DFT results

1. Pt$_3$Au$_2$ (R$\bar{3}$m), +3% shear strain between [11-20] and [0001]: MACE-MPA-0 (machine-learned potential) strain-induced change in total energy 1.326 meV per atom, σ$_{shear}$ 0.858 GPa
2. RuAl$_2$ (I4/mmm), +1.5% uniaxial strain along [001]: AM05+SOC strain-induced change in total energy 2.035 meV per atom, longitudinal stress in uniaxial tension (+) or compression (−) 3.164 GPa